Simulation summary

ordered Ba0.5Sr0.5SnBr6 [R-3m, rhombohedral]
functional: PBEsol0
calculated minimum vertical band gap: 2.998 eV

Pt3NiS8 [R-3m, rhombohedral], ε_biax = +2.4% in the (10-10) plane, all other strains zero
functional: r2SCAN+D3(BJ)
calculated minimum vertical band gap: 0.486 eV

Ba2HfSe4 [P21/m, monoclinic], strained +3.38% in shear between [100] and [010]
functional: r2SCANh
calculated minimum vertical band gap: 3.104 eV

bcc SF6 [Im-3m], at 8 GPa
functional: GW (G0W0@HSE06)
calculated minimum vertical band gap: 13.46 eV

Zr2N2O [I4/mmm, tetragonal]
functional: DSH
calculated minimum vertical band gap: 3.710 eV

ordered Mg0.125Cd0.75Zn0.125S [P-42m, tetragonal]
functional: HSE06 hybrid DFT
calculated minimum vertical band gap: 2.517 eV

Zn3InGaSe6 [R3, rhombohedral]
functional: B3PW91
calculated minimum vertical band gap: 2.358 eV

Zn3SeTe2 [C222, orthorhombic], biaxially strained by -1.5% in the (001) plane
functional: HSE06 hybrid DFT
calculated minimum vertical band gap: 1.383 eV
hole eff. mass (directional harmonic avg.): 0.316 m_0
strain-induced change in total energy: 3.673 meV atom⁻¹
average in-plane stress (σxx + σyy)/2 (tensile > 0): -1.510 GPa